Computed values

Q: What does RPBE//r2SCAN+rVV10 give for the reaction O-GaEt2* + H2O + H2O → O-GaEt(OH)* + C2H6 + H2O (co-reactant's ligand exchange; following O-H* + GaEt3 → O-GaEt2* + C2H6; the grafted Ga is bonded to one O and one OH of the surface) on alpha-cristobalite SiO2 (101) surface, single silanol coverage 4.9 /nm² (1.63 nm² surface cell) (remark: r2SCAN+rVV10 missed its lab check on barriers)?
A: The activation barrier (from the adsorbed state) is 1.07 eV, the transition-state energy (relative to the separated reactants) is 0.20 eV and the reverse barrier (from the adsorbed products) is 0.92 eV.

Task: estimate the RPBE//r2SCAN+rVV10 result for the etch step (*Si)3Si• + COF2(g) → (*Si)3SiF + COF(g) (the dangling bond taking F from COF2) on hydrogen-terminated silicon (111) with one Si-H bond per top-layer atom (1.15 nm² surface cell) (remark: r2SCAN+rVV10 missed its lab check on barriers; a lower path may exist; semilocal DFT tends to lower or remove radicals' barriers).
Answer: activation barrier (from the adsorbed state) 1.01 eV, transition-state energy (relative to the separated reactants) 1.09 eV, reverse barrier (from the adsorbed products) 1.51 eV and overall barrier (largest rise from any state to a later one, desorption included) 1.09 eV